First-principles data

polar orthorhombic HfO2 (space group 29) with cation-site In at 6.25% and compensating O vacancies on 1.56% of the O sublattice, (111) thin film, in-plane biaxial strain -2%, one Hf30In2O63 quasirandom supercell, homogeneous ferroelectric switching along the Pbcm path in which O²⁻ penetrates the cation planes | LDA (remark: the same calculation in r2SCAN+rVV10 missed its lab check; real films switch at far lower fields) | theoretical intrinsic coercivity from the steepest slope of the polarization-reversal path, forward 22.5 MV/cm | Ec,int from the path's maximum slope, backward direction 20.2 MV/cm
charge-compensated La/Gd co-doped polar orthorhombic Hf0.5Zr0.5O2 (Pca2_1) with La on 3.12% and Gd on 3.12% of cation sites and vacancies on 1.56% of O sites, σ = 0, Hf15Zr15LaGdO63 SQS (one configuration), homogeneous P reversal through P4_2/nmc | LDA (remark: the same calculation in r2SCAN+rVV10 missed its lab check; real films switch at far lower fields) | theoretical intrinsic coercivity from the steepest slope of the polarization-reversal path, forward 9.5 MV/cm | Ec,int from the path's maximum slope, backward direction 6.7 MV/cm
(Mg, Si)-codoped w-AlN with Mg on 8.33% and Si on 8.33% of cation sites, uniform switching path through layered-hexagonal, (0001) film, ε_biax = -3%, one quasirandom Al40Mg4Si4N48 cell | r²SCAN (remark: the same calculation in r2SCAN+rVV10 missed its lab check; real films switch at far lower fields) | theoretical intrinsic coercivity from the steepest slope of the polarization-reversal path, forward 53.7 MV/cm | Ec,int from the path's maximum slope, backward direction 52.4 MV/cm
wurtzite GaN with Ca on 8.33% of the cation sites and Nb on 4.17% of the cation sites, stress-free, one quasi-random Ga42Ca4Nb2N48 cell, uniform polarization reversal through the layered hexagonal structure | r2SCAN+rVV10 (remark: this method missed its lab check; real films switch at far lower fields) | theoretical intrinsic coercivity from the steepest slope of the polarization-reversal path, forward 33.0 MV/cm | Ec,int from the path's maximum slope, backward direction 33.9 MV/cm